- Ca2Au2CoNiP4 (C222): DFT-PBEsol (remark: doubtful: the cell isn't fully relaxed) mean atomic volume 15.9 Å³ per atom
- SnGe4C (I-4m2), +1.5% biaxial strain in the (001) plane: DFT (r2SCAN) mean atomic volume 21.0 Å³ per atom
- MgVO3 (Cmcm), -2% uniaxial strain along [001]: DFT (r2SCAN) lowest ω_opt(Γ) (< 0 if imaginary) 94.40 cm⁻¹
- Zr4SnC2Se (P-6m2): DFT (r2SCAN) formation energy per atom -1.16 eV per atom
- Cs2AgCl (Cmcm): DFT-PBEsol lowest ω_opt(Γ) (< 0 if imaginary) 17.22 cm⁻¹
- Na2LaO6I (R-3), +2% biaxial strain in the (11-20) plane, other dimensions held: hybrid DFT (HSE06) calculated bandgap energy 4.17 eV
- Ca3P2O8 (C2/m): DFT (r2SCAN) average nearest-neighbor distance at the 4-coordinate P site 1.540 Å
- MgIn2SnO6 (R3), +1% uniaxial strain along [1-100], other dimensions held: DFT (r2SCAN) mean NN distance 2.072 Å, shortest O nearest-neighbour distance 2.045 Å, maximum first-shell bond length around oxygen 2.285 Å
- CoPtNi2N (P4/mmm): DFT (LDA) (remark: not the ground state) mean atomic volume 10.3 Å³ per atom
- Y2CoPtB (P4/mmm), +3% biaxial strain in the (110) plane, other dimensions held: hybrid DFT (HSE06) calculated bandgap energy 0.00 eV
- CuAl4Si (R-3m): rMS-RPBEl (remark: doubtful: it includes the strain energy of another functional's geometry) formation energy per atom -0.01 eV per atom
- BaRuNiGe2 (I-4m2): DFT (r2SCAN) ρ_0λ along c 22.84 10⁻¹⁶ Ω m²
- ZrAuZn4 (P6/mmm), +1.6% biaxial strain in the (11-20) plane: DFT (r2SCAN) N(E) within ~0.2 eV of E_F 0.393 states/eV per atom, E_strained − E_unstrained 5.394 meV atom⁻¹, average of the two in-plane principal stresses (tension taken as positive) 3.172 GPa
- Zr3Si3N8 (R-3m): PET-OMat-S (machine-learned potential) formation energy per atom -1.00 eV per atom
- ordered TlGaS1.5Te0.5 (P3m1), at 1 GPa: DFT (LDA) lowest ω_opt(Γ) (< 0 if imaginary) 18.77 cm⁻¹
- Ag2TeI6 (P-31m): rVV10 calculated bandgap energy 0.74 eV